Computed values

The (103) surface of LaFe2Ge2 (I4/mmm) (ending in Fe over Ge) was studied in r2SCAN, where its tensile surface stress averaged over directions equals 1.0 N/m.
The (101) surface of Ni5Zn2Al (I4/mmm) (ending in half a plane of Ni over Ni and Zn) was studied in r2SCAN, where its tensile surface stress averaged over directions equals 1.6 N/m.
Within r2SCAN, the (110) surface of SrIrSi2 (Cmcm) (ending in Sr over Si) is found to have a tensile surface stress averaged over directions of 0.8 N/m.
Within r2SCAN, the (0001) surface of Mg3Nb6O11 (P-3m1) (ending in half a plane of Mg over Mg and 3 O) is found to have a tensile surface stress averaged over directions of -1.7 N/m.
Within r2SCAN, β-NH4LiSO4 (010) (Pna2_1) (terminated by H over H, NO and 2 H) is found to have a tensile surface stress averaged over directions of 0.0 N/m.
Within r2SCAN, Cu2 O8 Ti3 (110) (C2/m) (terminated by O over O and Cu) is found to have a tensile surface stress averaged over directions of 0.7 N/m.
The (001) surface of Rh2MoO6 (P42/mnm) (ending in Rh over 2 O) was studied in r2SCAN, where its tensile surface stress averaged over directions equals -0.1 N/m.
Within r2SCAN, the (010) surface of Cu3Al (Pmmn) (ending in half a plane of Cu over CuAl) is found to have a tensile surface stress averaged over directions of 1.4 N/m.
Ag2 Si1 Te3 (001) (P2_1/c) (terminated by Ag over Te) was studied in r2SCAN+rVV10, where its tensile surface stress averaged over directions equals 0.0 N/m.
The (131) surface of Hf6C5O (C2/m) (ending in Hf6C5O over Hf6C5O) was studied in r2SCAN, where its tensile surface stress averaged over directions equals 2.9 N/m.
Ba1 Mg1 Si1 (100) (P4/nmm) (terminated by Ba1 Mg1 Si1 over Ba1 Mg1 Si1) was studied in r2SCAN, where its tensile surface stress averaged over directions equals 0.3 N/m.
As2 Sc3 (100) (Pnma) (terminated by Sc over As and Sc) was studied in r2SCAN, where its tensile surface stress averaged over directions equals 0.6 N/m.
Cu1 Eu1 In4 (001) (Cmcm) (terminated by half a layer of EuCuIn over In) was studied in r2SCAN, where its tensile surface stress averaged over directions equals 0.6 N/m.
Within r2SCAN, Al1 Pt1 Tb1 (101) (Pnma) (terminated by TbPt over Tb) is found to have a tensile surface stress averaged over directions of 2.0 N/m.
The (010) surface of Ba2SnS4 (P21/c) (ending in S over S) was studied in r2SCAN+rVV10, where its tensile surface stress averaged over directions equals 0.6 N/m.
ordered W0.5Mo0.5O3 (010) (Amm2) (terminated by half a layer of O over WMoO2) was studied in r2SCAN, where its tensile surface stress averaged over directions equals 1.0 N/m.
B4 Co2 Ti1 (011) (Immm) (terminated by half a layer of Ti over Co) was studied in r2SCAN, where its tensile surface stress averaged over directions equals 0.8 N/m.
Ag1 As1 S1 (101) (Pnma) (terminated by S over Ag) was studied in r2SCAN, where its tensile surface stress averaged over directions equals -0.5 N/m.
The (100) surface of InF2 (C2/c) (ending in half a plane of In over F) was studied in r2SCAN, where its tensile surface stress averaged over directions equals 0.1 N/m.
Within r2SCAN, the (101) surface of V5SiC2 (I4/mcm) (ending in half a plane of V over V and C) is found to have a tensile surface stress averaged over directions of 2.0 N/m.
Within r2SCAN+rVV10, the (100) surface of Ba3GeO (I4/mcm) (ending in Ba over BaGeO) (remark: The ionisation energy lies outside the usual range, so it may be wrong) is found to have a tensile surface stress averaged over directions of 0.7 N/m.
Within r2SCAN, L12-ordered CoPt3 (111) (terminated by CoPt3 over CoPt3) is found to have a tensile surface stress averaged over directions of 3.5 N/m.
Within r2SCAN, Cr2 Zr1 (101) (I4_1/amd) (terminated by half a layer of Cr over Zr) is found to have a tensile surface stress averaged over directions of 0.4 N/m.
Within r2SCAN+rVV10, La1 Pd1 Sb2 (101) (P4/nmm) (terminated by Sb over PdSb) is found to have a tensile surface stress averaged over directions of 0.9 N/m.
The (110) surface of La3In5 (Cmcm) (ending in In over In and 2 La) was studied in r2SCAN, where its tensile surface stress averaged over directions equals 0.3 N/m.
Within r2SCAN, O4 Pt1 V1 (110) (I4_1md) (terminated by 2 O over PtV) is found to have a tensile surface stress averaged over directions of 1.7 N/m.
Within r2SCAN, Co3 Ni2 O8 (100) (C2/m) (terminated by Ni over 2 O) is found to have a tensile surface stress averaged over directions of -0.8 N/m.
Ag5 Sr1 (10-11) (P6/mmm) (terminated by half a layer of Ag over Ag and SrAg2) was studied in r2SCAN, where its tensile surface stress averaged over directions equals 0.6 N/m.
orthorhombic MnNiGe (210) (Pnma) (terminated by Ge over Mn) was studied in r2SCAN, where its tensile surface stress averaged over directions equals 1.8 N/m.
As2 Ba2 S5 (210) (Pca2_1) (terminated by Ba (out of Ba4S2) over S, S (out of AsS3), half a layer of S, AsS2 (out of AsS3), AsS2, Ba3S2 (out of Ba4S2) and As) was studied in r2SCAN+rVV10, where its tensile surface stress averaged over directions equals 0.1 N/m.
B1 TmSb (100) (terminated by TmSb over TmSb) was studied in r2SCAN+rVV10, where its tensile surface stress averaged over directions equals 1.2 N/m.
The (001) surface of Y2Sc3Rh2 (C2/m) (ending in half a plane of Sc over Y) was studied in r2SCAN, where its tensile surface stress averaged over directions equals 1.3 N/m.